Computed values

compound  space group  theory  remark  result  expt.
tetragonal PbLu3V4O16  I-4, No. 82  G0W0 with the Bethe-Salpeter equation (from r2SCAN)  -  computed optical gap by G0W0 and the Bethe-Salpeter equation 1.53 eV; computed binding energy of the exciton that the optical gap counts 0.52 eV  -
monoclinic K2SrBr3Cl  C2, No. 5  G0W0 with the Bethe-Salpeter equation (from r2SCAN)  estimated for the indirect exciton, with the direct one at 6.51 eV  computed optical gap by G0W0 and the Bethe-Salpeter equation 6.43 eV  -
monoclinic LaYAl2O6  P21/m, No. 11  G0W0 with the Bethe-Salpeter equation (from r2SCAN)  -  computed optical gap by G0W0 and the Bethe-Salpeter equation 6.47 eV; energy of the lowest direct exciton by G0W0 and the Bethe-Salpeter equation 6.54 eV; computed binding energy of the exciton that the optical gap counts 0.49 eV  -
trigonal SrBi2O6  P-31m, No. 162  G0W0 with the Bethe-Salpeter equation (from r2SCAN)  estimated for the indirect exciton, with the direct one at 2.87 eV  computed optical gap by G0W0 and the Bethe-Salpeter equation 2.67 eV  optical gap = 2.0 eV (diffuse reflectance)